Computed values

perovskite SrTiO3, (111) film clamped to the lattice of SrIrO3, space group Cc, pseudocubic axes a ≤ b ≤ c / LDA (remark: not checked against measurements; functionals disagree on how polar it is; omits the quantum motion that keeps real SrTiO3 non-polar) / mean polar displacement of Ti along a 0.027 Å / mean polar displacement of Ti along b 0.032 Å / mean polar displacement of Ti along c 0.032 Å